Calculated properties

| crystal | symmetry | system | method | Cl LVM energy (lowest of 3 modes, fixed host) [meV] | second-lowest of the three local vibrational mode energies of Cl (host atoms fixed) [meV] | energy of the highest of the three local vibrational modes of Cl in a frozen host lattice [meV] |
|---|---|---|---|---|---|---|
| Hf | P63/mmc | Cl trapped at a vacancy, Cl next to 5 Hf | DFT (r2SCAN) | 19 | 37 | 40 |
| Ti$_2$AlC | P6$_3$/mmc | bound Cl–vacancy pair, with the vacancy on the Al site,, Cl next to 6 Ti and 6 Al | DFT (r2SCAN) | 18 | 22 | 22 |